Computed values

HgAsSb (P3m1) by LDA → lowest optical phonon at the zone centre (negative if imaginary) 100.1 cm⁻¹
CTe2 (Pbcn), at 1 GPa by r2SCAN+D3(BJ) → lowest optical phonon at the zone centre (negative if imaginary) 10.91 cm⁻¹
orthorhombic AlAsInP (Pmm2), at 1.5 GPa by GGA-PBEsol → lowest optical phonon at the zone centre (negative if imaginary) 72.70 cm⁻¹
rhombohedral Cu2Ni2Zn (R-3m) by GGA-PBEsol → lowest optical phonon at the zone centre (negative if imaginary) 73.42 cm⁻¹
TiTcPdAl (F-43m) by PET-OMat-S (machine-learned potential) → lowest optical phonon at the zone centre (negative if imaginary) 205.5 cm⁻¹
monoclinic AuNiRuSi3 (Pm) by MACE-MPA-0 (machine-learned potential) → lowest optical phonon at the zone centre (negative if imaginary) 45.54 cm⁻¹
monoclinic Ag8TaZr (C2/m) by GGA-PBEsol → lowest optical phonon at the zone centre (negative if imaginary) 51.25 cm⁻¹
orthorhombic Co6FeMn5 (Cmmm) by MACE-MPA-0 (machine-learned potential) → lowest optical phonon at the zone centre (negative if imaginary) 117.1 cm⁻¹
hexagonal CPbY2 (P63/mmc) by HSE → lowest optical phonon at the zone centre (negative if imaginary) 41.07 cm⁻¹
tetragonal CoMnSn (I4mm) by r²SCAN → lowest optical phonon at the zone centre (negative if imaginary) 133.2 cm⁻¹
orthorhombic Ni4Pd5 (Immm) by MEAM (force field) → lowest optical phonon at the zone centre (negative if imaginary) 84.21 cm⁻¹
orthorhombic CoZn (Pmmn) by HSE (remark: doubtful: it relaxed to a cell whose proportions differ from the given one's by over 8%) → lowest optical phonon at the zone centre (negative if imaginary) 83.13 cm⁻¹
monoclinic Fe4Ni5Pt (C2/m) by SevenNet-0 (machine-learned potential) → lowest optical phonon at the zone centre (negative if imaginary) 67.67 cm⁻¹
hexagonal Nb3S8V (P-6m2) by rVV10 → lowest optical phonon at the zone centre (negative if imaginary) 20.07 cm⁻¹
rhombohedral Al7N2PSb4 (R3m) by PET-OMAD-S (machine-learned potential) → lowest optical phonon at the zone centre (negative if imaginary) -62.94 cm⁻¹
monoclinic C4MoW2Zr (C2/m) by MACE-MPA-0 (machine-learned potential) → lowest optical phonon at the zone centre (negative if imaginary) -63.49 cm⁻¹
tetragonal Ge3Pt2Zr (I4/mmm) by PET-OMat-S (machine-learned potential) → lowest optical phonon at the zone centre (negative if imaginary) -83.79 cm⁻¹
monoclinic C20H14N2S6 (P21/c), at 4.5 GPa by rVV10 → lowest optical phonon at the zone centre (negative if imaginary) 44.78 cm⁻¹
monoclinic C2Cr2MoTa (Pm) by GGA-PBEsol → lowest optical phonon at the zone centre (negative if imaginary) 139.3 cm⁻¹
α-yttrium disilicate (P-1), +0.5% uniaxial strain along [001] by GGA-PBEsol → lowest optical phonon at the zone centre (negative if imaginary) 51.12 cm⁻¹, mean electronic relative permittivity 3.554, long-wavelength refractive index (mean over directions) 1.885; vs measured: unstrained Y2Si2O7 (phase not stated): refractive index = 1.738 (at 589 nm, middle principal value)
tetragonal GeIrNb (P-42m) by PET-OMat-S (machine-learned potential) → lowest optical phonon at the zone centre (negative if imaginary) 100.4 cm⁻¹
tetragonal AlRu4Ti5 (P4/mmm) by MACE-MPA-0 (machine-learned potential) → lowest optical phonon at the zone centre (negative if imaginary) 65.50 cm⁻¹
NbB3 (R-3m) by PET-OMat-S (machine-learned potential) → lowest optical phonon at the zone centre (negative if imaginary) 136.7 cm⁻¹
tetragonal C2MoSi (P-4m2), at 5 GPa by SevenNet-0 (machine-learned potential) → lowest optical phonon at the zone centre (negative if imaginary) 157.6 cm⁻¹
cubic GeHfIrMn (F-43m) by HISS → lowest optical phonon at the zone centre (negative if imaginary) 176.7 cm⁻¹
tetragonal Cd2CoNPt (P4/mmm) by GGA-PBEsol → lowest optical phonon at the zone centre (negative if imaginary) -51.35 cm⁻¹
rhombohedral Nb2W3 (R-3m) by PET-OMAD-S (machine-learned potential) → lowest optical phonon at the zone centre (negative if imaginary) 146.6 cm⁻¹
rhombohedral C6H18Cr2N12 (R-3) by rVV10 → lowest optical phonon at the zone centre (negative if imaginary) 68.12 cm⁻¹
tetragonal C4HfZr4 (I4/m) by GGA-PBEsol → lowest optical phonon at the zone centre (negative if imaginary) 133.1 cm⁻¹
CdMg5SSe5 (P3m1) by PET-MAD-S 1.6 (machine-learned potential) → lowest optical phonon at the zone centre (negative if imaginary) 30.99 cm⁻¹
trigonal HfHgN2 (P3m1) by LDA → lowest optical phonon at the zone centre (negative if imaginary) -65.77 cm⁻¹
monoclinic O10P3Sn2 (Cm) by MACE-MPA-0 (machine-learned potential) (remark: doubtful: it relaxed to a cell whose proportions differ from the given one's by over 8%) → lowest optical phonon at the zone centre (negative if imaginary) 25.30 cm⁻¹